{"formula": "a-HfO2 (6.7 OH/nm²)", "case": "reaction O-H* + HfCl4 → O-HfCl3* + HCl at a full inhibitor layer of butyl(dimethylamino)dimethylsilane (bound by SiMe2(nBu)(NMe2) + H* → SiC6H15* + C2H7N; 2.5 per nm²), less one molecule per cell,, 1.19 nm² cell", "xc": "r²SCAN+rVV10", "remark": "one patch of a glass that a learned potential made", "reacting H-Cl distance at the transition state [Å]": 1.34, "reacting Hf-O distance at the transition state [Å]": 1.92, "reacting O-H distance at the transition state [Å]": 1.72, "reacting Hf-Cl distance at the transition state [Å]": 2.87}